Simulation summary

bare, unpassivated (-111) surface of the monoclinic polymorph of HfO2, F atom (bonded to C; one of 3 alike) of intact adsorbed CF4, coverage 0.76 × 10¹⁴ cm⁻²
functional: PBEsol ΔSCF on r2SCAN+rVV10 geometries
remark: not checked against measurements
core-level F 1s binding-energy shift (relative to F bonded to C in gaseous CF4): -0.26 eV

hydroxylated (0001) surface of α-Al2O3 with a bridging OH density of 15.3 nm⁻², F atom (in F4HMoO; bonded to Mo; accepting an H bond from O; one of 3 alike) of the adsorbed product of the step O-MoF5* + H2O → O-MoF4(OH)* + HF (earlier: MoF6 binds at O-H and loses F as HF), coverage 0.73 × 10¹⁴ cm⁻²
functional: HSE06 ΔSCF on r2SCAN+rVV10 geometries
remark: not checked against measurements; the product may have lower forms; less sure, as electrons probably drifted into a level that the hole pulls down
core-level F 1s binding-energy shift (relative to F bonded to Mo in gaseous MoF6): -3.67 eV